Computed values

At the DFT-HSE06 level, the neutral Sn vacancy in Ag3CuCo2Sn2 (space group R-3m) (32-atom supercell, referenced to the pure elements) (remark: doubtful: it includes the strain energy of another functional's geometry) shows a defect formation energy of 0.18 eV.

At the rev-vdW-DF2 level, a neutral H interstitial defect in ordered In0.8Al0.2P0.4Sb0.6 (space group P1) (30-atom supercell, referenced to the pure elements) (remark: doubtful: it includes the strain energy of another functional's geometry) shows a defect formation energy of 0.82 eV.

At the DFT-PBEsol level, a neutral Au-on-Zr antisite in ZrAuGa (space group P3m1) (54-atom cell, from the pure elements) shows a defect formation energy of 2.42 eV.

At the DFT-HSE06 level, a neutral Nb vacancy (site 2 of 3) in Nb7Pt (space group R-3m) (32-atom cell, Pt-rich) (remark: doubtful: it includes the strain energy of another functional's geometry) shows a defect formation energy of 2.68 eV.

At the DFT-HSE06 level, neutral antisite Mo on the Te sublattice (3-fold site) in BaMo6Te8 (space group R-3) (30-atom supercell, referenced to the pure elements) (remark: doubtful: it includes the strain energy of another functional's geometry) shows a defect formation energy of 3.81 eV.

According to DFT-HSE06, the neutral Zn vacancy (next to 4 S) in Cd2ZnS2Se (space group R3) (48-atom supercell, referenced to the pure elements) (remark: doubtful: it includes the strain energy of another functional's geometry) has a defect formation energy of 5.11 eV.

According to DFT-PBEsol, a neutral F interstitial in CsScHgF6 (space group P312) (27-atom supercell, referenced to the pure elements) has a defect formation energy of 0.29 eV.

At the DFT-r2SCAN level, a neutral Al vacancy (next to 9 Al and 3 Ti) in TiAl3 (space group R-3m) (36-atom cell, Ti-rich) shows a defect formation energy of 1.77 eV.

At the r²SCAN+rVV10 level, neutral antisite Hf on the Ni sublattice in HfNiGe2 (space group P4/nmm) (32-atom supercell, referenced to the pure elements) shows a defect formation energy of 1.10 eV.

At the DFT-r2SCAN level, the neutral Te vacancy (site 3 of 5) in ordered InSbSe0.5Te2.5 (space group Cm) (30-atom supercell, referenced to the pure elements) (remark: doubtful: it includes the strain energy of another functional's geometry) shows a defect formation energy of 1.24 eV.

According to DFT-HSE06, the neutral Se vacancy in ordered CdS0.75Se0.25 (space group P-4m2) (32-atom supercell, referenced to the pure elements) (remark: doubtful: it includes the strain energy of another functional's geometry) has a defect formation energy of 3.04 eV.

At the DFT-HSE06 level, the neutral Fr vacancy in Fr2NbSeBr5 (space group I4mm) (36-atom supercell, referenced to the pure elements) (remark: doubtful: it includes the strain energy of another functional's geometry) shows a defect formation energy of 5.06 eV.

At the DFT (LDA) level, a neutral F interstitial defect in SnZnGe2O6 (space group R3) (40-atom supercell, referenced to the pure elements) (remark: doubtful: it includes the strain energy of another functional's geometry) shows a defect formation energy of -2.28 eV.

At the DFT-PBEsol level, the neutral Ta vacancy in FrRb2TaTe4 (space group I-42m) (32-atom supercell, referenced to the pure elements) shows a defect formation energy of 3.95 eV.

According to DFT (LDA), a neutral Cd-on-Zn antisite in Zn2CdTe3 (space group Cmc21) (36-atom cell, from the pure elements) (remark: doubtful: it includes the strain energy of another functional's geometry) has a defect formation energy of 0.02 eV.

At the r²SCAN+D3(BJ) level, neutral antisite Sb on the S sublattice (next to 1 H) in HSbS2 (space group P-1) (32-atom supercell, referenced to the pure elements) shows a defect formation energy of 2.14 eV.

At the PET-MAD-S 1.6 (machine-learned potential) level, a neutral Se-on-P antisite in Sc4PSe2S (space group P2/m) (32-atom cell, from the pure elements) shows a defect formation energy of 0.07 eV.

At the DFT-PBEsol level, the neutral Ge vacancy (next to 2 Hf, 3 Pd and 4 Sc) in Sc2HfPd3Ge3 (space group Amm2) (36-atom supercell, referenced to the pure elements) shows a defect formation energy of 3.10 eV.

According to DFT-PBEsol, the neutral Mg vacancy in MgAuF5 (space group P-1) (28-atom supercell, referenced to the pure elements) (remark: doubtful) has a defect formation energy of 11.83 eV.

According to DFT-r2SCAN, a neutral Pd vacancy (site 4 of 4) in TaPd9Ga2 (space group P4/mmm) (48-atom cell, from the pure elements) (remark: doubtful: the cells may differ in a second way, such as a distortion that only some of them made, so their differences needn't come from the stated change) has a defect formation energy of 1.67 eV.

According to DFT (LDA), the neutral Se vacancy (site 3 of 3) in ordered Cd0.5Hg0.5Se0.75Te0.25 (space group P1) (32-atom supercell, referenced to the pure elements) (remark: doubtful: it includes the strain energy of another functional's geometry) has a defect formation energy of 1.91 eV.

At the DFT-HSE06 level, a neutral N vacancy (next to 1 Al, 1 Ga and 2 In) in In3Ga2AlN6 (space group P2) (24-atom cell, from the pure elements) (remark: doubtful: it includes the strain energy of another functional's geometry) shows a defect formation energy of 2.97 eV.

At the DFT-HSE06 level, a neutral Zr-on-Ni antisite (7-fold site) in ZrNi3Ge2 (space group P63/mmc) (36-atom cell, from the pure elements) (remark: doubtful: it includes the strain energy of another functional's geometry) shows a defect formation energy of 1.15 eV.

At the DFT-HSE06 level, a neutral Mn interstitial in Cs2Mn3Se4 (space group Ibam) (36-atom supercell, referenced to the pure elements) (remark: not the ground state; doubtful: it includes the strain energy of another functional's geometry) shows a defect formation energy of 1.75 eV.

According to DFT-HSE06, the neutral Ga vacancy (site 2 of 2) in ordered In0.4Ga0.6N (space group Imm2) (30-atom supercell, referenced to the pure elements) has a defect formation energy of 7.80 eV.

At the PET-OMAD-S (machine-learned potential) level, the neutral Sc vacancy (14-fold site) in Sc3Ru4Si (space group P4/mmm) (32-atom supercell, referenced to the pure elements) shows a defect formation energy of 4.66 eV.

According to MS0, a neutral Li interstitial defect in Ge11Si (space group P31m) (Ge-rich case, periodic cell with 72 atoms) (remark: doubtful: it includes the strain energy of another functional's geometry) has a defect formation energy of 0.28 eV.

According to DFT-r2SCAN, the neutral Hf vacancy (next to 3 C and 3 N) in Hf4Cr2CN5 (space group P-3m1) (48-atom supercell, referenced to the pure elements) has a defect formation energy of 4.12 eV.

According to rev-vdW-DF2, the neutral vanadium vacancy in V2ZnN (space group P63/mmc) (32-atom supercell, referenced to the pure elements) (remark: doubtful: it includes the strain energy of another functional's geometry) has a defect formation energy of 2.10 eV.

According to DFT-r2SCAN, neutral antisite Y on the Li sublattice in LiYS2 (space group I41/amd) (32-atom supercell, referenced to the pure elements) (remark: doubtful) has a defect formation energy of -0.67 eV.

According to DFT-PBEsol, the neutral La vacancy (site 1 of 2) in Ca3La3Pd4 (space group C2) (30-atom supercell, referenced to the pure elements) has a defect formation energy of 2.48 eV.

According to r²SCAN+SOC, the neutral Se vacancy in KAuCdSe2 (space group P-1) (30-atom supercell, referenced to the pure elements) (remark: doubtful: it includes the strain energy of another functional's geometry) has a defect formation energy of 2.09 eV.